Computed values

Task: estimate the r2SCAN+rVV10//rev-vdW-DF2 result for the reaction Cu(CH<sub>3</sub>NC(CH<sub>3</sub>)NCH<sub>2</sub>)* → Cu* + CH<sub>3</sub>NC(CH<sub>3</sub>)NCH<sub>2</sub>* on Al/Cu-terminated η2-CuAl(001) (axes b < c < a) (remark: the same calculation in rev-vdW-DF2 missed its lab check).
Answer: activation barrier from the adsorbed reactant 0.92 eV

Task: estimate the RPBE//rev-vdW-DF2 result for Si<sub>3</sub>H<sub>8</sub>* ⟶ SiH<sub>3</sub>SiH<sub>2</sub>SiH<sub>2</sub>* + H* on a 6.3 nm⁻² Cl-precovered, Si-terminated PtSi(011) surface (b < a < c) (A = 1.58 nm²) (remark: the surface itself rearranges; the reactant is unbound in this method, so this means little).
Answer: activation barrier from the adsorbed reactant 1.73 eV

Q: What does RPBE//rev-vdW-DF2 give for the reaction CHCHCHCHCHC* → CHCCHCHCHC* + H* on Al/Ru-terminated RuAl(110)?
A: The activation barrier from the adsorbed reactant is 0.52 eV.

Task: estimate the optB88-vdW//rev-vdW-DF2 result for H abstraction from CH<sub>3</sub>CH<sub>2</sub>OH* forming CH<sub>3</sub>CH<sub>2</sub>O* and H* on Mo(110) functionalized with 2.3 acac per nm² (1.75 nm² cell, acac: acetylacetonate) (remark: the same calculation in rev-vdW-DF2 missed its lab check on clean surfaces' barriers; the layer has a lower arrangement that the search missed; the barrier may be too high, as the path starts above the reactants' lowest state).
Answer: activation barrier from the adsorbed reactant 0.65 eV and reverse activation barrier from the separately adsorbed products 2.03 eV

Task: estimate the RPBE//rev-vdW-DF2 result for the reaction Rh(cyclo[CH2CH2CHCHCH2CHCHCH])(Cp)* → Rh(Cp)* + cyclo[CH2CH2CHCHCH2CHCHCH]* on Rh(100) (remark: an adsorbate's ring lies on the surface, and has nearly left its metal; close to its periodic image, so may depend on the cell's size; DFT didn't follow the whole path; an earlier saddle may be higher).
Answer: activation barrier from the adsorbed reactant 0.79 eV

Q: What does r2SCAN+rVV10//rev-vdW-DF2 give for the reaction Ni(iPr-amd)2* → Ni(iPr-amd)* + iPr-amd* on Ni/Si-terminated NiSi(111) precovered with 0.6 iPr-amd per nm² (1.54 nm² cell, iPr-amd: N,N'-diisopropylacetamidinate) (remark: the same calculation in rev-vdW-DF2 missed its lab check on clean surfaces' barriers; the surface itself rearranges; the layer rearranges into a higher form than its reference, and a lower one may exist; DFT didn't follow the whole path)?
A: The activation barrier from the adsorbed reactant is 1.27 eV and the energy of the transition state relative to the gas-phase reactant is -1.38 eV.

Task: estimate the rev-vdW-DF2 result for CHC(CH)N* dissociation to CHCCH* + N* on the CoSi<sub>2</sub>(110) surface exposing both Co and Si (remark: this method missed its lab check; the surface itself rearranges).
Answer: activation barrier from the adsorbed reactant 1.80 eV

Task: estimate the optB88-vdW//rev-vdW-DF2 result for cleavage of SiHCl<sub>3</sub>* into SiHCl<sub>2</sub>* + Cl* on a tetragonal MoSi<sub>2</sub>(112) slab terminated by Si and pre-covered by 2.4 (CH<sub>3</sub>)<sub>3</sub>CN per nm² (A = 1.65 nm²) (remark: the same calculation in rev-vdW-DF2 missed its lab check on clean surfaces' barriers; the barrier may be too low, as DFT didn't follow the whole path).
Answer: activation barrier from the adsorbed reactant 1.56 eV and energy of the transition state relative to the gas-phase reactant 1.04 eV

Task: estimate the r2SCAN+rVV10//rev-vdW-DF2 result for Ir(100): Ir(C<sub>2</sub>H<sub>4</sub>)<sub>2</sub>(acac)* -> Ir(C<sub>2</sub>H<sub>4</sub>)<sub>2</sub>* + acac* (acac: acetylacetonate) (remark: the same calculation in rev-vdW-DF2 missed its lab check; it probably has a faster way to split; DFT didn't follow the whole path).
Answer: activation barrier from the adsorbed reactant 0.29 eV and energy of the transition state relative to the gas-phase reactant -4.00 eV

Task: estimate the r2SCAN+rVV10//rev-vdW-DF2 result for the reaction AlH<sub>2</sub>F* → AlH<sub>2</sub>* + F* on Al-terminated D023-ZrAl<sub>3</sub>(110) (remark: the same calculation in rev-vdW-DF2 missed its lab check).
Answer: activation barrier from the adsorbed reactant 0.60 eV and energy of the transition state relative to the gas-phase reactant -1.72 eV

Task: estimate the rev-vdW-DF2 result for the reaction Ru(CH3)Cp(CO)2* → Ru(CH3)(CO)2* + (Cp)* on Ru(0001) precovered with 6.3 CH3 per nm² (A = 1.59 nm²) (remark: this method missed its lab check on clean surfaces' barriers; the layer rearranges into a higher form than its reference, and a lower one may exist; the search may have missed a lower arrangement of the layer; a lower path may have been missed; only an estimate, as no saddle converged).
Answer: activation barrier from the adsorbed reactant 1.97 eV and energy of the transition state relative to the gas-phase reactant 0.75 eV

Q: What does RPBE//rev-vdW-DF2 give for SiH<sub>3</sub>CH<sub>3</sub>* → SiH<sub>2</sub>CH<sub>3</sub>* + H* on the Ni-terminated (100) surface of δ-Ni<sub>2</sub>Si (b < a < c setting) with 2.9 CH<sub>2</sub>CHCH<sub>2</sub>/nm² preadsorbed (A = 1.05 nm²) (remark: the layer rearranges into a higher form than its reference, and a lower one may exist; the top lies below the separated reactants or products)?
A: The activation barrier from the adsorbed reactant is 0.02 eV, the reverse activation barrier from the separately adsorbed products is -0.02 eV, the energy of the transition state relative to the gas-phase reactant is -0.25 eV and the energy of the transition state less that on the clean surface, both relative to the gas is 0.62 eV.